Simulation summary

| Crystal | Case | Method | Remark | (0/-1) CTL above the VBM [eV] | (0/-1) CTL below the CBM [eV] |
|---|---|---|---|---|---|
| CuAu-I AlGaAs₂ | substitutional Sr impurity at the Al site, ordered alloy | DD-RSH-CAM | a lower state may be missing; this method missed its lab check | 0.69 | 1.33 |